1. free-standing (011) slab of polar orthorhombic (Pca21) ZrO2 with 8 cation layers, polar axis [001], NH3-covered surfaces (1 NH3/38 Å² each): one-shot HSE06 on r²SCAN+rVV10 orbitals and geometries (remark: not checked against measurements; the bare film is only metastable; it may have no barrier to the lower form; sensitive to the arrangement of H; only metastable) ionisation energy minus that of the adsorbate-free film (taken from the bulk valence band edge, mean of both sides) 0.35 eV